At the r2SCAN+D3(BJ) level, S substituting for N (site 1 of 2) in CoN2O2I [Pnma] (1 in 16) shows an energy of substitution of -0.02 eV.
At the PBEsol level, a (10-11) slab of Ir2Ni3 [R-3m] (9.1 Å thick) shows a work function of 5.12 eV.
At the HSE06 level, Pb3Zn2S5 [C2/m] shows a minimum nearest-neighbour distance of 2.238 Å.
At the r2SCAN level, a (10-10) slab of Ta3Nb3Pt2 [R32] (8.4 Å thick) shows a work function of 4.05 eV.
At the HISS level, a (11-20) slab of RuNi [P3m1] (6.6 Å thick) shows a work function of 4.41 eV.
According to PBEsol, a (001) slab of Y2C (yttrium hypocarbide) [Fd-3m] (10.2 Å thick) has a density of states within about 0.2 eV of the Fermi energy of 0.881 states/eV per atom.
According to PBEsol, the (11-20) surface of CaPtAs [P-6m2] (4.2 Å film) has a density of states within about 0.2 eV of the Fermi energy of 0.672 states/eV per atom.
At the LDA level, a Mn-for-Zn substitution (Mn(Zn)) in cubic zinc(II) sulfide (sublattice concentration 1/16) shows a cell spin magnetic moment of 5.001 μB and a maximum local spin moment of 4.141 μB.
At the HSE12s level, a (100) slab of TaRhNiCu [I-4m2] (7.6 Å thick) shows a work function of 4.53 eV.
According to r2SCAN, the (110) surface of Y3AgZn2 [P4/mmm] (10.0 Å film) has a density of states within about 0.2 eV of the Fermi energy of 0.881 states/eV per atom.
According to HSE06, a neutral vacancy on the Ge sublattice (V(Ge)) in BaPtIrGe2 [I-4m2] (supercell of 25 atoms) has a density of states within about 0.4 eV of the Fermi energy of 0.266 states/eV per atom.
According to vdW-DF2, a (100)-oriented film of SrPd2InSn (approximately 9 Å thick, indexed in the ordered unit cell, with Pb on the outermost Sn sites) has a density of states within about 0.2 eV of the Fermi energy of 0.630 states/eV per atom.
According to r2SCAN, CoPdNi [P3m1] has a unit cell dimension a of 2.608 Å and a lattice parameter c of 25.03 Å.
According to LDA, a (10-11) slab of BaBi2O6 [P-31m] (3.7 Å thick) has a surface energy γ of 0.84 J/m2.
According to r2SCAN+D3(BJ), Mg7Pt2Au2 [Imm2] (remark: doubtful: it includes the strain energy of another functional's geometry) has a formation energy per atom of -0.64 eV atom⁻¹.
According to PBEsol, an As-for-S substitution (As(S)) (site 3 of 3) in a sheet of In2S3 (indium sulphide) (sublattice concentration 1/12) (remark: doubtful) has an E_vac − E_CBM of 5.71 eV.